DFT results

[PBEsol on r2SCAN+rVV10 geometries] vacuum-separated HfO2 (100) slab containing 8 cation planes and constructed from the tetragonal structure (space group P42/nmc), indexed on a 3.6 × 3.6 × 5.2 Å cell, with 5 H2O taken up on each face per 37 Å² cell (remark: the same calculation in r2SCAN+rVV10 missed its lab check; it may have no barrier to the lower form; only metastable): surface energy (mean of both faces, relative to the crystal and free H2O at 0 K) = -0.93 J/m2
[one-shot HSE06 on r2SCAN+rVV10 orbitals and geometries] vacuum-separated ZrO2 (112) slab containing 8 cation planes and constructed from the tetragonal structure (space group P42/nmc), indexed on a 3.6 × 3.6 × 5.2 Å cell, 2×1 cell, bare (remark: not checked against measurements; it may have no barrier to the lower form; only metastable): surface energy (mean of both faces) = 1.54 J/m2, energy relative to the bulk monoclinic (P21/c) phase = 539.8 meV per cation